formula, space group, case, method, remark, result
O vacancy near the interface of orthorhombic Hf₀.₅Zr₀.₅O₂(100) on amorphous Al₂O₃, -, "0.7 Å into the amorphous Al2O3 from interface 1, total charge +1, reaction: H in the O vacancy → the vacancy + H on a nearby anion", r²SCAN, one path at one site in one model; only H's modes are counted; not checked against measurements, "ZPE correction to the forward barrier (H) -0.049 eV; ZPE correction to the forward barrier (D) -0.035 eV; ZPVE correction to the reverse reaction barrier with H -0.122 eV; ΔZPE‡_rev (D) -0.086 eV; zero-point energy of the products minus that of the reactants, with hydrogen 0.073 eV; ZPE correction to ΔE_rxn with D in place of H 0.051 eV"
anatase TiO2 with 1 Hf for Ti in 8 formula units, -, "(101) film at +2% biaxial strain, space group P1, the ideal anatase cell's axes, single domain at 0 K and fixed strain", LDA, "the same calculation in r2SCAN+rVV10 missed its lab check; the cell is polar, so this may be a frozen ferroelectric's response", out-of-plane dielectric constant between fields of ±1 MV/cm 44.8; electric-field-induced polarisation at 1 MV/cm along the stiffer of the two film-normal directions 3.83 μC/cm2; out-of-plane Wst at 1 MV/cm (stiffer field polarity) 1.90 J/cm³
3C-SiC, F-43m, "O on C's site, charge +2, no free-carrier scattering, 1e20 defects/cm³", HSE06 (partly with r2SCAN force constants) + T-matrix and Boltzmann transport, the same calculation in r2SCAN missed its lab check on dopants that give free carriers; the defect's scattering is probably a little low; may not be converged in the phonon mesh, 300 K lattice thermal conductivity with phonon MFPs boundary-limited to 20 nm 33.0 W m-1 K-1; 300 K lattice thermal conductivity with phonon MFPs boundary-limited to 100 nm 79.6 W m-1 K-1; 300 K lattice thermal conductivity with phonon MFPs boundary-limited to 1000 nm 150 W m-1 K-1
amorphous indium gallium zinc oxide with an atomic ratio of In:Ga:Zn = 2:1:1, -, "O atom (bonded to 1 In and 2 Ga at 1.86 to 2.08 Å), defect-free quenched configuration #5", r2SCAN with semicore states, such values missed their lab check; a learned potential made the glass, oxygen-17 quadrupolar coupling C_Q 4.80 MHz
Cu, "Fm-3m, #225", V substituting for Cu at the unstable stacking fault for 1/2[1-10] slip on (110), r²SCAN, -, "QTAIM charge of V in the site adjacent to the fault plane 1.01 e; d_min(V–X) at the site nearest the fault plane, X = any neighboring atom 2.384 angstrom; net atomic charge of V from Bader analysis, far from the fault 1.02 e; nearest-neighbor distance of V far from the fault 2.556 angstrom; defect relaxation volume away from the fault, in the bulk-like region 3.8 Å^3"
"aqueous Si(OSiH₃)F₂-OSiH₃ + HF₂⁻ reaction (Si–O cleavage, SiO₂ cluster model)", -, "1 M etchant, 3 more waters treated explicitly, associative channel", PBE0-D3(BJ)/SMD//B3LYP-D4, "this method missed its lab check; in ωB97M-V/SMD it lies below a neighboring minimum, so is no barrier from that side", free energy of the Si–F bond-forming transition state TS1 relative to the isolated reactants at 25 °C 33.9 kJ/mol
amorphous indium gallium zinc oxide with an atomic ratio of In:Ga:Zn = 3:1:1, -, "Ga atom (bonded to 5 O at 1.84 to 2.13 Å), defect-free quenched configuration #1", HSE06 on r2SCAN geometries, such values missed their lab check; a learned potential made the glass, gallium-71 quadrupolar coupling C_Q -15.7 MHz
Nb, -, substitutional Pt impurity, GGA-PBEsol, this method missed its lab check, Ω_rel -4.1 Å^3
reactant complex of the gas-phase ligand exchange Si(CH3)3(N(CH3)2) + AlCl3 → SiCl(CH3)2(N(CH3)2) + Al(CH3)Cl2, -, spin singlet, PBE0-D3(BJ)//ωB97X-D3(BJ), not checked against measurements, "enthalpy minus the summed enthalpies of the isolated reactants, all at 298 K -169.2 kJ/mol"
cyclo[C(C(C)(CH₂))CCHC(CH₂)CHCH](ads) on Ru(10-15), -, -, r2SCAN+rVV10//rev-vdW-DF2, the same calculation in rev-vdW-DF2 missed its lab check, ΔE_form (ref. CH₄(g) and H₂(g)) 8.68 eV
GaAs, "F-43m, #216", "substitutional Fe on the Ga sublattice at an anti-phase boundary on (110), after in-plane rigid-body translation from the ideal configuration, in the 0 charge state", HSE06 on r2SCAN geometries, not checked against measurements; an electronic state is unsure; a structure wasn't relaxed in its final electronic state, "segregation energy at the site closest to the fault plane (negative = bound) 0.028 eV; E_seg at the most stable site near the fault, negative for binding -0.062 eV"
methylated amorphous SiO₂ with 2.8 Si-CH₃/nm² and 1.4 OH/nm² (model of SiOCH), -, "reaction O-H* + Ru(tmm)(CO)3 → O-Ru(CO)3(tmm·H)* (Ru(tmm)(CO)3 = tricarbonyl(trimethylenemethane)ruthenium) at a full inhibitor layer of octylphosphonic acid (bound by OctPO3H2 + OH* → PC8H18O3* + H2O; 0.7 per nm²), surface cell area 1.45 nm²", r2SCAN+rVV10, one patch of a glass that a learned potential made; the slab may have a lower form, r‡(H–C) for the reacting atoms 1.54 angstrom; r‡(Ru–O) for the reacting atoms 2.39 angstrom; r‡(O–H) for the reacting atoms 1.14 angstrom; r‡(Ru–C) for the reacting atoms 3.24 angstrom
MoI₂ + I channel of gas-phase MoI₃ dissociation, -, -, CCSD(T)//ωB97X-D3(BJ), not checked against measurements, BDE(0 K) 2.56 eV
amorphous InGaZnO4 of low density (5.24 g/cm³), -, "Ga atom (neighbours O at 1.83, 1.85 and 1.94 Å; H at 1.59 Å; nearest metal Ga at 3.02 Å; 1.59 Å from the defect) at an O vacancy holding one H (charge +1; as H on metal; the missing O was bonded to 2 Ga and 1 Zn; nearest metals Ga at 1.8 Å, Zn at 2.0 Å, Ga at 2.7 Å, Zn at 3.1 Å and Zn at 3.6 Å)", r²SCAN, "not checked against measurements; a learned potential made the glass; without the cell's charged background, about 0.2 eV higher per unit of positive charge; with the core hole its sign may differ", "ΔEB(Ga 1s, initial state) with respect to the pristine-film Ga average 0.39 eV; defect-induced initial-state shift in the Ga 1s binding energy of the same atom 0.33 eV"
elementary step CH₂CHC* → CH₂* + CHC* on the Co/Si termination of CoSi(100) in the presence of 15.4 preadsorbed Si atoms/nm², -, supercell area of 1.17 nm², optB88-vdW//rev-vdW-DF2, not checked against measurements; the surface itself rearranges, reaction energy with each species adsorbed separately -0.15 eV
amorphous oxide of Ga and Zn in the atomic ratio 1:1, -, "Zn atom (bonded to 4 O; 3.54 Å from the defect) at an O vacancy holding two H (charge +2; as one H on metal and a hydroxyl; the missing O was bonded to 2 Ga and 1 Zn; nearest metals Ga at 1.7 Å, Ga at 2.1 Å, Zn at 2.2 Å, Zn at 3.3 Å and Zn at 3.5 Å)", HSE06 on r2SCAN geometries, such values missed their lab check; a learned potential made the glass, C_Q(⁶⁷Zn) -28.3 MHz
orthorhombic Hf0.5Zr0.5O2(100) on amorphous SiO2, -, Si atom (bonded to 4 O at 1.59 to 1.82 Å; 2.9 Å from the defect's centre; 6.1 Å into the amorphous SiO2 from the interface) at an O vacancy (charge +2; 4.6 Å into the amorphous SiO2 from the interface) in a stack, PBEsol ΔSCF on HSE06 geometries, atoms' shifts narrowly missed their lab check; one small model of the interface; the alloy is an ordered stand-in; atoms move off their sites; the frozen core made Si's shifts 12% too large in test molecules; not converged with the cell's size, "ΔBE(Si 2p) vs. the interior mean of defect-free amorphous SiO₂ 1.42 eV; initial-state component of the Si 2p binding-energy shift, referenced to the average peak position inside the pristine a-SiO₂ 1.47 eV"
clean Si₀.₇₅Ge₀.₂₅(001)-(2×1) with ain-plane = a_Si (ε = −1.0%), -, "reaction SiH4(g) → SiH3* + H* (dissociative adsorption) at the two atoms of one dimer (bare Si and bare Si), 2.36 nm² supercell", transition-state theory on r2SCAN+rVV10, this method missed its lab check on barriers; one random arrangement of the alloy, "log10 r (r in s⁻¹ per free site), from the gas phase at 1 Torr and 400 °C 3.3; log10 r (r in s⁻¹ per free site), from the gas phase at 1 Torr and 600 °C 3.2; log10 r (r in s⁻¹ per free site), from the gas phase at 1 Torr and 800 °C 3.3; log10 r (r in s⁻¹ per free site), from the gas phase at 1 Torr and 1000 °C 3.3; base-10 logarithm of the rate constant (s⁻¹) at 400 °C, with the adsorbed state as the initial state 9.4; base-10 logarithm of the rate constant (s⁻¹) at 600 °C, with the adsorbed state as the initial state 10.0"
[Ti(NO₃)(OH)(H₂O)₄]²⁺ in aqueous solution, -, "pentagonal bipyramidal, singlet, ligand bound by 2 O; ligand, in any protonation state: nitrate", B3LYP-D4/C-PCM with 12 explicit outer waters, -, avg. d(Ti–O_ligand) 2.170 angstrom; d_avg(Ti–OH) 1.778 angstrom; mean titanium–oxygen distance for inner-sphere water ligands 2.056 angstrom; number of hydrogen bonds donated to outer-sphere water molecules 8; total number of HBs accepted from the outer solvating waters 2
gas-phase abstraction Ru(chd)(CO)3 + NH2 → Ru(cyclo[CH2CHCHCHCHCH])(CO)3 + NH3, -, "chd: 1,3-cyclohexadiene", PW6B95-D3(BJ)//ωB97X-D3(BJ), the same calculation in ωB97M-V missed its lab check on activation energies, enthalpy of the doublet transition state relative to the separated reactants at 298 K 5.4 kJ/mol
wurtzite BeO, P63mc, "B on Be's site next to Li on Be's site, charge 0, Cs symmetry, atom: the defect's B, with 4 O as neighbours", r²SCAN, -, "on-site force constant along the stiffest axis (all other atoms fixed) 32.9 eV/Å²; on-site IFC (intermediate axis, other atoms fixed) 26.6 eV/Å²; on-site force constant along the softest direction (all other atoms fixed) 25.6 eV/Å²"
Mo, Im-3m, "free-standing 1.1 nm thick (100) film, 7 atomic layers, with 10.1 F atoms/nm² adsorbed in an ordered layer on the top face", r²SCAN, -, adsorbate height h_F measured from the film's topmost atom 1.42 angstrom; smallest F adatom–Mo nearest-neighbour separation 2.12 angstrom
ScAl₇N₈, "Cm, #8", "Ta in an interstitial position, ordered alloy, under the most favorable growth conditions for the defect, Δμ_Ta = -0.43 eV relative to the elemental phase", r2SCAN with HSE06 band edges, a lower state may be missing; the host itself is unstable; the chemical potentials are unsure; an unsure finite-size correction; not checked against measurements, formation energy at the VBM for charge state +4 -2.21 eV; formation energy at the VBM for charge state +3 -0.33 eV; formation energy with the Fermi level at midgap 7.69 eV
Mo + Rh system (two neutral atoms in free space), -, "energies in the center-of-mass system, classical scattering by the repulsive branch of the lowest state identified", scalar-relativistic LDA, not checked against measurements, momentum transfer cross-section σmt at a collision energy of 100 eV 4.40 Å²; momentum transfer cross-section σmt at a collision energy of 300 eV 2.98 Å²; momentum transfer cross-section σmt at a collision energy of 1000 eV 1.77 Å²; momentum transfer cross-section σmt at a collision energy of 3000 eV 0.953 Å²